Computed values

With AM05, we obtain for LaZnAl$_{2}$Si (I4mm, #107) a density of states within about 0.4 eV of the Fermi level of 0.456 states/eV per atom.
Calculations on a neutral silicon-site vacancy ($\mathrm{V_{Si}}$) in Mg$_{2}$Si (Fm$\bar{3}$m, #225) (supercell size: 48 atoms, chemical potential limit: Si-rich) with SevenNet-0 (machine-learned potential) yield a defect formation energy of 1.36 eV.
With PBEsol, we obtain for MgPd$_{2}$In (P4/mmm, #123) a density of states within about 0.4 eV of the Fermi level of 0.392 states/eV per atom.
With r²SCAN, we obtain for a (1 0 1) slab of Y$_{5}$CuGa$_{4}$ (P4/mmm, #123) (3.4 Å thick layer) a surface energy of 1.34 J/m2.
With PBEsol, we obtain for a tin-on-manganese substitution ($\mathrm{Sn_{Mn}}$) (next to 8 Mn) in D03 Mn$_{3}$Si (1/24 substitution) (remark: doubtful) a lattice constant a of 5.615 Å, a mean distance from the doped site to its 8 nearest neighbours of 2.502 Å and a change in volume per atom of 2.698 %.
With HSE06, we obtain for Y$_{5}$SiSe$_{5}$ (C2/m, #12) a theoretical band gap of 0.00 eV.
Calculations on a slab cut parallel to the (100) plane of Rb$_{2}$AuCuTe$_{2}$ (≈8-Å-thick layer with the outermost Rb substituted by Tl, indices in the ordered crystal's lattice basis) with PBEsol yield a theoretical band gap of 0.35 eV.
Calculations on the (100) surface of Mg2Rh2Al (P4/mbm) (9.4 Å film) with r2SCAN+rVV10 yield a work function of 3.76 eV.
Calculations on a (10$\bar{1}$1) slab of Sc$_{4}$HfAl$_{2}$ (R$\bar{3}$m, #166) (8.2 Å thick layer) with HISS yield a density of states within about 0.2 eV of the Fermi level of 0.799 states/eV per atom.
Calculations on Bi$_{3}$SbS$_{2}$Te$_{4}$ (P1, #1) with r2SCAN+D3(BJ) yield a lattice constant a of 4.241 Å, a lattice constant b of 7.300 Å and a lattice constant c of 10.43 Å.
Calculations on a slab cut parallel to the (10$\bar{1}$0) plane of Ti$_{4}$Nb$_{3}$Pt$_{2}$ (≈8-Å-thick layer, indices in the ordered crystal's lattice basis) with rev-vdW-DF2 yield a work function of 4.06 eV.
With BLYP, we obtain for a (10$\bar{1}$0) slab of LaScPd$_{2}$Ga$_{2}$ (P$\bar{3}$m1, #164) (3.8 Å thick layer) a work function of 3.85 eV.
With MS0, we obtain for LiYS$_{2}$ (I4$_{1}$/amd, #141) a theoretical band gap of 2.66 eV.
Calculations on Ca$_{2}$Rh$_{2}$In$_{7}$Sn (Pmm2, #25) (middle dopant–dopant configuration) with r2SCAN+rVV10 yield a density of states within about 0.4 eV of the Fermi level of 0.233 states/eV per atom.
With r2SCAN+D3(BJ), we obtain for a neutral antimony-site vacancy ($\mathrm{V_{Sb}}$) in Al$_{3}$AsSb$_{2}$ (I$\bar{4}$m2, #119) (vs. pure elements, 54 atoms/cell) (remark: doubtful) a defect formation energy of 3.71 eV.
With PBEsol, we obtain for an indium-on-magnesium substitution ($\mathrm{In_{Mg}}$) (site 3 of 3) in Mg$_{5}$Pd$_{4}$Sn (P4/mmm, #123) (1/20 substitution) a density of states within about 0.4 eV of the Fermi level of 0.330 states/eV per atom.